{"compound": "antiperovskite Li3OBr", "space_group": "Pm-3m", "method": "DFT (PBEsol)", "elastic stiffness constant C44 [GPa]": 47.41, "Hill-averaged Poisson ratio": 0.204, "longitudinal sound speed in the polycrystalline material [km/s]": 5.768, "S-wave velocity of the polycrystalline material [km/s]": 3.519, "θD from elastic constants [K]": 502.5}
{"compound": "InAl2P2As", "space_group": "P3m1", "method": "PET-MAD-S 1.6+D3(BJ) (machine-learned potential)", "elastic stiffness constant C44 [GPa]": 33.29, "Hill-averaged Poisson ratio": 0.275, "empirical Vickers hardness estimate [GPa]": 5.764, "longitudinal sound speed in the polycrystalline material [km/s]": 5.739, "S-wave velocity of the polycrystalline material [km/s]": 3.198, "θD from elastic constants [K]": 374.6}
{"compound": "Mg2CdZn3Se6", "space_group": "P3m1, No. 156", "method": "MACE-MPA-0+D3(BJ) (machine-learned potential)", "elastic stiffness constant C44 [GPa]": 13.76, "Hill-averaged Poisson ratio": 0.352, "longitudinal sound speed in the polycrystalline material [km/s]": 4.127, "S-wave velocity of the polycrystalline material [km/s]": 1.972, "θD from elastic constants [K]": 226.1}
{"compound": "Zr2PdNi3Al2", "space_group": "P3m1, No. 156", "method": "MACE-MPA-0 (machine-learned potential)", "elastic stiffness constant C44 [GPa]": 62.25, "Hill-averaged Poisson ratio": 0.310, "longitudinal sound speed in the polycrystalline material [km/s]": 5.764, "S-wave velocity of the polycrystalline material [km/s]": 3.027, "θD from elastic constants [K]": 405.1}
{"compound": "LiFeZrSnO6", "space_group": "R3, No. 146", "method": "rigid-ion Morse (force field)", "remark": "not the ground state", "elastic stiffness constant C44 [GPa]": 65.76, "highest zone-center phonon frequency of the computed cell [cm^-1]": 803.4, "enthalpy of mixing ΔH_mix from the R3 end members LiFeSn2O6 and LiFeZr2O6 [meV/atom]": 2.079, "Hill-averaged Poisson ratio": 0.295, "longitudinal sound speed in the polycrystalline material [km/s]": 6.878, "S-wave velocity of the polycrystalline material [km/s]": 3.712}
{"compound": "BSeF", "space_group": "R3m, No. 160", "method": "PET-MAD-S 1.6+D3(BJ) (machine-learned potential)", "elastic stiffness constant C44 [GPa]": 7.04, "Hill-averaged Poisson ratio": 0.202}
{"compound": "Zn2PdNi", "space_group": "P4/mmm", "method": "DFT (PBEsol)", "elastic stiffness constant C44 [GPa]": 102.9, "Hill-averaged Poisson ratio": 0.317, "longitudinal sound speed in the polycrystalline material [km/s]": 5.200, "S-wave velocity of the polycrystalline material [km/s]": 2.692, "θD from elastic constants [K]": 384.9}
{"compound": "Sr2Ir2AlSi", "space_group": "P4mm, No. 99", "method": "MACE-MPA-0 (machine-learned potential)", "elastic stiffness constant C44 [GPa]": 30.26, "Hill-averaged Poisson ratio": 0.204, "longitudinal sound speed in the polycrystalline material [km/s]": 3.538, "S-wave velocity of the polycrystalline material [km/s]": 2.158, "θD from elastic constants [K]": 245.2}